Computed values

We ran ωB97M-V//ωB97X-D3(BJ) on the pre-reaction complex of the gas-phase oxidative addition CoCl₂ + NH₃ → CoH(NH₂)Cl₂ (quartet PES) (remark: not checked against measurements) and found that its enthalpy at 298 K relative to the separated reactants is -112.8 kJ/mol.
We ran CCSD(T)//PBE0-D3(BJ) on the gas-phase reaction MgEt2 → MgEt + Et (remark: not checked against measurements) and found that its bond dissociation enthalpy at 298 K is 234.2 kJ/mol.
We ran PBEsol + Boltzmann transport with a constant mean free path on Ni2B (space group I4/mcm) (r2SCAN structure) (remark: not checked against measurements) and found that its transverse orbital magnetoresistance Δρ/ρ (averaged over three axes, with field times mean free path at 100 T nm) is 0.63 %, its transverse orbital magnetoresistance Δρ/ρ (averaged over three axes, with field times mean free path at 1000 T nm) is 20 %, its longitudinal orbital magnetoresistance Δρ/ρ (averaged over three axes, with field times mean free path at 100 T nm) is 0.22 % and its longitudinal orbital magnetoresistance Δρ/ρ (averaged over three axes, with field times mean free path at 1000 T nm) is 8.2 %.
We ran optB88-vdW//r2SCAN+rVV10 on MoCl5 adsorbed on a full inhibitor layer of benzaldehyde (bound by benzaldehyde → C7H5O* + ½ H2; 2.0 per nm²), less one molecule per cell, on clean tungsten (110) surface (A = 1.48 nm² per cell) (remark: not checked against measurements) and found that its molecular adsorption energy (negative if bound) is -6.08 eV.
When the band of the Ge-H stretch of GeH bonded to three Si (one mode per cell) at the reacting site before the step I* + H* → HI(g) (at facing atoms of two dimer rows (Si-I and Ge-H)) on otherwise hydrogen-saturated 2×1 silicon (001) surface (in-plane cell area of 2.4 nm²) is calculated with r2SCAN+rVV10, the harmonic wavenumber is 2085 cm-1, the anharmonic wavenumber (Morse estimate) is 2005 cm-1 and the harmonic wavenumber with D in place of H is 1484 cm-1.
We ran ωB97M-V//PBE0-D3(BJ) in PySCF on the gas-phase reaction CH3C(CH3)C(CH3)CH3 → dmbd + H2 (dmbd: 2,3-dimethylbutadiene) (remark: not checked against measurements) and found that its reaction enthalpy at 298 K is 117.2 kJ/mol.
When gaseous IrF(CO)3 (name: tricarbonylfluoroiridium) is calculated with ωB97X-D3(BJ), the zero-point energy is 0.752 eV, the lowest harmonic wavenumber is 41 cm-1 and the highest harmonic wavenumber is 2283 cm-1.
We ran rev-vdW-DF2 on r2SCAN+rVV10 geometries on the reaction B-O + NH3 → B-NH2 + H-O of one molecule with one B-O bond in B/P co-doped amorphous silica (3 B and 2 P per 14 Si, Si₂₈B₆P₄O₇₅ supercell) (attack on B with 3 O ligands, at one bond of length 1.38 Å selected for a low TS, leaving O attached to 1 B and 1 P at 140° relative to the bond) (remark: the same calculation in r2SCAN+rVV10 missed its lab check on reaction energies; the glass is a bond-switching model; other bonds change too) and found that its reaction energy (from the free gas and the empty glass, negative if favourable) is 0.02 eV.